Computed values

| formula | symmetry | functional | result |
|---|---|---|---|
| antimony trioxide (Sb2O3) | Pccn, no. 56 | r2SCAN | shear modulus G 25 GPa; Young's modulus (Y) 55 GPa |
| La3Bi5O8I4Cl4 | Cmm2, no. 35 | r²SCAN+rVV10 | formation energy -2.05 eV/atom |
| LaB3O6 | C2/c | G₀W₀@r²SCAN | theoretical G0W0 band gap 8.83 eV |
| Lu2PtGe6 | C2/m, no. 12 | r2SCAN | formation energy -0.58 eV/atom |
| SiNF | R3m, no. 160 | HSE06 | theoretical VBM–CBM gap 6.54 eV |
| Be27S26 | F-43m | r2SCAN | density 2.33 g/cm3; E_compound − E_competing phases 55 meV atom⁻¹; cohesion energy 4.53 eV/atom |
| Hf9AlSi4 | Fmmm, no. 69 | r2SCAN | formation energy -0.71 eV/atom |
| Ba3OSe2 | P4/nmm, no. 129 | HSE06 | formation energy -2.35 eV/atom |
| Y3Ge4Br(001) | Pmmn, no. 59 | r²SCAN+rVV10 | surface energy 0.27 J/m2 |
| AlTe3 | P-3m1 | r²SCAN+D4 | shear modulus G 16 GPa; Young's modulus (Y) 39 GPa |
| In3Te2(01-15) | R-3m, no. 166 | r²SCAN+rVV10 | WF 4.31 eV |
| Bi2In13Se21 | P-3, no. 147 | r²SCAN+rVV10 | elongation of the Wulff polyhedron 1; ECS flatness 2.96; area fraction of the dominant facet family in the Wulff shape 58 %; average surface energy of the equilibrium crystal shape 0.31 J/m2; nanoparticle formation energy (size 5 nm) -0.548 eV/atom; sphericity of the equilibrium crystal shape 0.75 |